Calculated properties

Task: estimate the ωB97M-V//PBE0-D3(BJ) result for the gas-phase reaction ZnCl2(PH3) → ZnCl2 + PH3 (remark: not checked against measurements).
Answer: reaction Gibbs energy, Δ_rG, at T = 298 K and p = 1 bar 4 kJ mol⁻¹, reaction Gibbs energy, Δ_rG, at T = 500 K and p = 1 bar -20 kJ mol⁻¹ and reaction Gibbs energy, Δ_rG, at T = 700 K and p = 1 bar -43 kJ mol⁻¹